Calculated properties

compound  symmetry  system  functional  remark  electron affinity [eV]  expt.
HP-Bi2O3  P31c  (10-10) surface, ending in O over O and BiO, from the bulk band edges  HSE06  -  2.9  -
strontium aluminum antimonide Sr3AlSb3  Cmce  (100) face, outermost layer 2 Sr, subsurface 2 Sb, from the bulk band edges  HSE06  -  2.8  -
iridium silicide Ir3Si7  Im-3m  (211) face, outermost layer 2 Si, subsurface Ir3Si3, from the bulk band edges  r2SCAN  -  4.1  -
barium ruthenium oxide BaRuO4  P21/c  (001) face, outermost layer a half layer of O, subsurface Ba, from the bulk band edges  r2SCAN  -  4.3  -
2H-vanadium(IV) sulfide (0001)  -  outermost layer S, subsurface V, from the bulk band edges  HSE06  -  5.8  -
La-Au-Bi compound La3Au3Bi4  I-43d  (100) face, outermost layer a half layer of La2Au2, subsurface 2 Bi, from the bulk band edges  HSE06  -  3.3  -
nickel titanium oxide (11-20)  R3c  outermost layer O, subsurface O and O, from the bulk band edges  HSE06  -  3.8  -
AgScCr2O8·2H2O (001)  P-1  outermost layer a half layer of Ag, subsurface O, from the bulk band edges  r2SCAN  -  5.3  -
tetragonal yttrium oxide fluoride (101)  P4/nmm  outermost layer F, subsurface O, from the bulk band edges  HSE06  -  -0.9  -
In(SeO3)(OH)  P-1  (011) surface, ending in SeO (out of SeO2) over O, O (out of SeO2) and InO, from the bulk band edges  r2SCAN  -  3.0  -
Cs2MnV2O6Br2  Cmm2  (010) surface, ending in MnBr2 over O, from the bulk band edges  HSE06  -  4.7  -
scandium vanadium oxide Sc2V2O7  P-1  (001) face, outermost layer O, subsurface ScO, from the bulk band edges  r²SCAN+U  -  4.1  -
Nb2Ir2InSb  I-42d  (101) surface, ending in Ir over NbSb, from the bulk band edges  r2SCAN  -  3.9  -
Sr2Cu3O4Cl2  I4/mmm  (112) surface, ending in Cu2O2 over Sr, from the bulk band edges  r2SCAN  -  4.2  -
Mg4MnTe4Se (210)  I-4  outermost layer Mg, subsurface Mg2MnTe4Se, from the bulk band edges  HSE06  -  3.1  -
NiCrO4  Cmcm  (010) surface, ending in 2 O over Cr, from the bulk band edges  r²SCAN+U  -  6.6  -
hafnium niobium oxide HfNb3O6  R-3  (21-34) face, outermost layer Hf0.5Nb0.5O2 (out of HfNb3O6), subsurface Hf0.5Nb2.5O4 (out of HfNb3O6) and HfNb3O6, from the bulk band edges  r2SCAN  -  2.3  -
barium calcium indium phosphide Ba2CaIn2P4  C2/m  (001) face, outermost layer Ba, subsurface P, from the bulk band edges  r²SCAN+rVV10  The ionisation energy lies outside the usual range, so it may be wrong  1.0  -
sodium magnesium chloride Na2MgCl4  Pbam  (100) face, outermost layer Cl, subsurface Cl and Na, from the bulk band edges  r2SCAN  -  2.0  -
ABW-type LiZnPO4·H2O (010)  -  outermost layer LiO2H, subsurface Zn, from the bulk band edges  r2SCAN  -  2.5  -
Ba-Ca-Sn compound BaCaSn  Pnma  (100) face, outermost layer Ba, subsurface Ca, from the bulk band edges  HSE06  -  1.6  -
molybdic oxide (10-1)  Pc  outermost layer a half layer of O, subsurface O, from the bulk band edges  r2SCAN  -  6.0  MoO3 (Pnma): electron affinity 6.4 eV
lithium beryllium silicate (011)  Pc  outermost layer a half layer of Li, subsurface O, from the bulk band edges  r2SCAN  -  0.7  -
thorianite (thorium oxide)  -  (110) face, outermost layer a half layer of ThO2, subsurface ThO2, from the bulk band edges  r2SCAN  -  0.6  -